Calculated properties

r2SCAN+U gives BaLa2CrO5 (#71) a ρ_calc of 6.35 g cm⁻³.